First-principles data

amorphous-phase InGaZnO4, Zn atom (bonded to 4 O; 3.62 Å from the defect) at interstitial H (charge -1; as a hydroxyl; nearest metals Ga at 2.2 Å, Zn at 2.3 Å, Ga at 2.7 Å, Ga at 2.7 Å and In at 3.0 Å) / HSE06 on r2SCAN geometries (remark: such values missed their lab check; a learned potential made the glass; metals trap two of the electrons, and in HSE06 such forms are almost never as stable as charge +1) / C_Q (e²qQ/h) of ⁶⁷Zn 16.2 MHz
amorphous indium zinc oxide with an atomic In:Zn ratio of 1:2, Zn atom (bonded to 4 O; 3.58 Å from the defect) at an O vacancy (charge +2; the missing O was bonded to 3 In and 1 Zn; nearest metals In at 2.3 Å, Zn at 2.5 Å, In at 2.7 Å, In at 3.2 Å and In at 3.3 Å) / HSE06 on r2SCAN geometries (remark: such values missed their lab check; a learned potential made the glass; the sign means little, as η is near 1) / C_Q (e²qQ/h) of ⁶⁷Zn -25.0 MHz